Crystal & Case & Method & Remark & Result \\
\hline
W(110)-(2×1) with 0.5 ML of O in threefold hollow sites & surface W atom (bonded to 2 O and 10 W, and to N of the adsorbate; 1.0 Å below the adsorbate-free surface's top heavy atom) beside the adsorbed product of the step Hf(NMe2)4 → Hf(NMe2)3* + NMe2*, at a coverage of 0.88/nm² & r2SCAN on r2SCAN+rVV10 geometries & the product may have lower forms & atoms-in-molecules (AIM) charge on W in the ground state 0.85 e; final-state partial charge on W from Bader analysis, including the charge of the core hole 0.31 e \\
W atom dissolved interstitially in amorphous GeSe & charge state +4, ground-state site in each structural model, averaged over models & r2SCAN & a learned potential made the glass & Bader charge of W 1.07 e; total spin moment M$_{tot}$ 0.0 Bohr magnetons \\
W atom dissolved interstitially in amorphous Si$_{3}$N$_{4}$ & q = +1, cell-to-cell mean & r2SCAN & a learned potential made the glass; the guest binds to a flaw of the glass in some cells & Bader charge of tungsten (W) at the beginning of the diffusion hop 1.07 e; initial-state total magnetic moment for migration 1.5 Bohr magnetons; distance between W and the closest neighboring atom in the initial configuration for migration 2.02 angstrom; lattice strain energy of the amorphous network before the migration jump 5.06 eV \\
2H-tungsten diselenide & Cl-Mo pair ($\mathrm{Cl_{Se}}$–$\mathrm{Mo_{W}}$), 2H stacking, cell parameters taken from experiment, defect charge +1 & r2SCAN & - & net atomic charge from Bader analysis for one W atom 4.2 Å from the center of the defect 1.09 e; mean Bader charge per atom for 2 Se atoms lying 4.8 Å from the defect center -0.51 e \\